compound	functional	nearest-neighbor C distance at the saddle point of the minimum-barrier hop [angstrom]	adatom z coordinate at the saddle point of the easiest hop, with the clean surface's topmost atom at z = 0 [angstrom]	q_Bader at the saddle point of the easiest hop [e]	magnitude of the adatom's Hirshfeld magnetic moment (spin only) at the easiest hop's transition state [Bohr magnetons]
single O adatom on clean TiC(100)	r2SCAN+rVV10	1.80	1.00	-0.86	0.00